Computed values

compound; symmetry; case; method; remark; surface energy σ [J m-2]
CuGaS3Zn(100) slab; P21, no. 4; -; DFT (r2SCAN); -; 0.43
Be5Fe5GaSi4(100) slab; I4, no. 79; non-spin-polarized; DFT (r2SCAN); -; 2.28
Zr4RuSi4; C2/m; (20-1) surface; DFT (r2SCAN); -; 1.97
ZrTi2Cr3Ge3; Amm2; (131) surface; DFT (r2SCAN); -; 1.79
K5Te12Ti6(10-1) slab; Pm, no. 6; -; r2SCAN+rVV10; -; 0.34
rhombohedral LiO12P3Ti2(11-26) slab; -; -; DFT (r2SCAN); perhaps lowered by a distortion; 0.85
AlMn3Ta2(10-17) slab; R-3m, no. 166; -; DFT (r2SCAN); -; 2.59
Cu2LiNbS4(103) slab; I-4, no. 82; -; DFT (r2SCAN); -; 0.38
NiO4Sr2(100) slab; Fd-3m, no. 227; -; DFT (r2SCAN); perhaps lowered by a distortion; 0.18
C2MnV3(10-1) slab; Pc, no. 7; -; DFT (r2SCAN); -; 2.65
AsFeTe(010) slab; P21212, no. 18; non-spin-polarized; DFT (r2SCAN); -; 0.94
BBeF6Rb(100) slab; Pm, no. 6; terminated at a different atomic plane; DFT (r2SCAN); -; 0.27
cristobalite-type BO4P(112) slab; I-4, no. 82; -; r2SCAN+rVV10; -; 1.08
Ba2KNb2O9Ru(01-11) slab; P-3m1, no. 164; -; DFT (r2SCAN); -; 1.12
B4Ba3F22Si(1-10) slab; P1, no. 1; -; DFT (r2SCAN); -; 0.24
NiO6RuTa(201) slab; Cmmm, no. 65; -; r2SCAN+U; -; 1.27
MnPdZn(102) slab; P4/mmm, no. 123; -; DFT (r2SCAN); -; 1.52
LiN4Nb2Ta(101) slab; Pbcn, no. 60; -; DFT (r2SCAN); -; 2.28
NiPPd5(001) slab; P4/mmm, no. 123; -; DFT (r2SCAN); -; 1.47
Co3NiAlSi3; R3; (3-1-21) surface, no spin; DFT (r2SCAN); -; 2.33
γ-FeNaO2(100) slab; -; -; DFT (r2SCAN); -; 1.00
FrHgSb(11-24) slab; P63/mmc, no. 194; -; r2SCAN+rVV10; -; 0.34
Nb4S8Ti(0001) slab; P63/mmc, no. 194; -; DFT (r2SCAN); -; 0.80
ZrNb3Fe8; P-3m1; (10-10) surface; DFT (r2SCAN); -; 2.61
F4Si(110) slab; I-43m, no. 217; -; r2SCAN+D4; -; 0.10
La2FeMoO6; P21/c; (11-2) surface; DFT (r2SCAN); -; 1.20
B2Fe5Si(112) slab; I4/mcm, no. 140; -; DFT (r2SCAN); -; 2.39
rhombohedral B4C(0001) slab; R-3m, no. 166; -; DFT (r2SCAN); -; 3.01
Cu2S7W(11-1) slab; Cm, no. 8; -; r2SCAN+D4; perhaps lowered by a distortion; 0.50
Ga2MnMoRu3Ti(100) slab; Cmme, no. 67; -; DFT (PBEsol); -; 2.48
β-SrBr2; Fm-3m; (110) surface; DFT (r2SCAN); -; 0.23
BaSr2Fe4Ru2Ge6; I4/mmm; (001) surface; DFT (r2SCAN); -; 0.72